Computed values

- Ruddlesden-Popper Sr2TiO4 (space group I4/mmm), (100) surface, 9.7 Å film: rigid-ion Morse (force field) surface energy σ 1.08 J/m^2
- Na2ThAs2 (space group P-3m1), neutral As vacancy, 45-atom cell: r2SCAN mean radial shift ⟨Δr⟩ of the defect's first neighbours (negative if inward) -0.025 Å, maximum atomic displacement in the host lattice 0.298 Å
- CoY2Zn(110) (space group Fm-3m, #225), 12.0 Å film: r²SCAN+rVV10 (remark: doubtful: it includes the strain energy of another functional's geometry) surface energy σ 1.37 J/m^2
- AuBr4Cl2Cs2Cu (space group I4/mmm, #139): PBEsol enthalpy of formation -1.12 eV/atom
- LaPt2Zn2(100) (space group I4/mmm, #139), 6.0 Å film: r2SCAN mean nearest-neighbor separation 2.653 Å, vertical distance between the film's topmost and bottommost nuclei 3.984 Å, shortest interatomic distance 2.541 Å
- Ta4CS5 (space group C2/m), (100) surface, 14.6 Å film: PET-OMAD-S (machine-learned potential) surface energy σ 0.32 J/m^2
- Hf2MgNi2(100) (space group P4/mbm, #127), 7.2 Å film: r2SCAN vacuum work function 4.00 eV
- BiSc2Se (space group R-3m, #166): vdW-DF2 N(E) within ~0.4 eV of E_F 0.561 states/eV per atom